Simulation summary

Within MACE-MPA-0 (machine-learned potential), Sr2HfPbO6 [Amm2, No. 38] is found to have a lowest optical phonon at the zone centre (negative if imaginary) of 30.42 cm⁻¹. Within PBE+D3(BJ), 1T-PtSe2 [P-3m1, No. 164] (-2.25% biaxial strain in the (0001) plane) is found to have a lowest optical phonon at the zone centre (negative if imaginary) of 165.5 cm⁻¹. Within AM05, Hg2SeTe [R3m, No. 160] is found to have a lowest optical phonon at the zone centre (negative if imaginary) of 19.11 cm⁻¹. wurtzite ZnSe [P63mc] (-2.4% biaxial strain in the (10-10) plane) was studied in PET-OMAD-S (machine-learned potential), where its lowest optical phonon at the zone centre (negative if imaginary) equals 47.60 cm⁻¹. Ge2Si9C [P3m1] was studied in PET-MAD-S 1.6 (machine-learned potential), where its lowest optical phonon at the zone centre (negative if imaginary) equals 62.83 cm⁻¹. Within DFT (LDA), RbH [P63/mmc, No. 194] is found to have a lowest optical phonon at the zone centre (negative if imaginary) of 56.24 cm⁻¹. Within DFT-PBE, cubic BAs [F-43m, No. 216] (-2.4% biaxial strain in the (001) plane) is found to have a lowest optical phonon at the zone centre (negative if imaginary) of 703.7 cm⁻¹. Within SevenNet-0 (machine-learned potential), Pb2ZrHfO6 [Fm-3m] is found to have a lowest optical phonon at the zone centre (negative if imaginary) of -175.2 cm⁻¹. alpha-NaOH [Cmcm, No. 63] (-4.5% uniaxial strain along [010]) was studied in DFT-PBE, where its lowest optical phonon at the zone centre (negative if imaginary) equals -318.5 cm⁻¹. ZrAg [P4/nmm] (on the lattice of TiAg) was studied in MACE-MPA-0 (machine-learned potential), where its lowest optical phonon at the zone centre (negative if imaginary) equals 114.0 cm⁻¹. Within PET-OMat-S (machine-learned potential), a sheet of GeBiScTe4 is found to have a lowest optical phonon at the zone centre (negative if imaginary) of 28.48 cm⁻¹. CuAlSSe [R3m] was studied in DFT (LDA), where its lowest optical phonon at the zone centre (negative if imaginary) equals 53.32 cm⁻¹. HgZnS2 [P3m1] (at 3 GPa) was studied in Stillinger-Weber (force field), where its lowest optical phonon at the zone centre (negative if imaginary) equals 83.00 cm⁻¹. Within PET-OMAD-S+D3(BJ) (machine-learned potential), a nanosheet of InTe is found to have a lowest optical phonon at the zone centre (negative if imaginary) of 28.35 cm⁻¹. beta-SnTe (-3% biaxial strain in the (001) plane) was studied in DFT-r2SCAN, where its lowest optical phonon at the zone centre (negative if imaginary) equals -29.65 cm⁻¹. Ce2ScLuO6 [P3m1] was studied in SevenNet-l3i5 (machine-learned potential), where its lowest optical phonon at the zone centre (negative if imaginary) equals 54.54 cm⁻¹. Within RPBE, WGe2 [I4/mmm, No. 139] is found to have a lowest optical phonon at the zone centre (negative if imaginary) of 161.2 cm⁻¹. Within DFT-PBEsol, alpha-Mg3Sb2 (+1.6% uniaxial strain along [0001]) is found to have a lowest optical phonon at the zone centre (negative if imaginary) of 74.48 cm⁻¹. Si5C3Ge2 [I-4m2, No. 119] was studied in DFT-PBE, where its lowest optical phonon at the zone centre (negative if imaginary) equals 81.70 cm⁻¹. CsKCl2 [Cmcm, No. 63] was studied in PET-MAD-S 1.6 (machine-learned potential), where its lowest optical phonon at the zone centre (negative if imaginary) equals 29.86 cm⁻¹. Within DFT-PBE, Rb2TeF6 [Fm-3m, No. 225] is found to have a lowest optical phonon at the zone centre (negative if imaginary) of -65.43 cm⁻¹, a mean electronic relative permittivity of 2.151, a long-wavelength refractive index (mean over directions) of 1.466 and a birefringence (extraordinary less ordinary index) of 0.000. Within PET-OMAD-S (machine-learned potential), W2MoSi6 [C222, No. 21] (+1% biaxial strain in the (001) plane) is found to have a lowest optical phonon at the zone centre (negative if imaginary) of 143.7 cm⁻¹. NaLaZr2O6 [P4/mmm, No. 123] was studied in DFT-PBEsol, where its lowest optical phonon at the zone centre (negative if imaginary) equals -90.12 cm⁻¹. InAuO [P4/mmm] was studied in SevenNet-l3i5 (machine-learned potential), where its lowest optical phonon at the zone centre (negative if imaginary) equals -73.75 cm⁻¹. Within PET-OMAD-S (machine-learned potential), YScAl2N4 [Pmm2, No. 25] is found to have a lowest optical phonon at the zone centre (negative if imaginary) of -167.9 cm⁻¹. Within PET-OMat-S+D3(BJ) (machine-learned potential), HfSiC2 [R3m, No. 160] is found to have a lowest optical phonon at the zone centre (negative if imaginary) of 121.9 cm⁻¹. Within DFT-PBE, KNaO [F-43m, No. 216] is found to have a lowest optical phonon at the zone centre (negative if imaginary) of 159.0 cm⁻¹, a mean electronic relative permittivity of 3.284, a long-wavelength refractive index (mean over directions) of 1.812 and a birefringence (extraordinary less ordinary index) of 0.000. Within DFT-PBEsol, Rb2PdF6 [Fm-3m, No. 225] (-3% biaxial strain in the (001) plane) is found to have a lowest optical phonon at the zone centre (negative if imaginary) of 56.50 cm⁻¹, a mean electronic relative permittivity of 2.398, a long-wavelength refractive index (mean over directions) of 1.548 and a birefringence (extraordinary less ordinary index) of 0.000. L10 TiGa [P4/mmm] (+2.4% biaxial strain in the (001) plane, other dimensions held) was studied in DFT-PBEsol, where its lowest optical phonon at the zone centre (negative if imaginary) equals 189.0 cm⁻¹. Ge [Ia-3, No. 206] was studied in DFT-r2SCAN, where its lowest optical phonon at the zone centre (negative if imaginary) equals 90.45 cm⁻¹. GeSi2N4 [R3m] (+3% uniaxial strain along [0001]) was studied in DFT-PBE, where its lowest optical phonon at the zone centre (negative if imaginary) equals 210.7 cm⁻¹ and its mean electronic relative permittivity equals 5.988. ZrNbCN [P4/mmm, No. 123] was studied in PET-MAD-S 1.6 (machine-learned potential), where its lowest optical phonon at the zone centre (negative if imaginary) equals 170.8 cm⁻¹.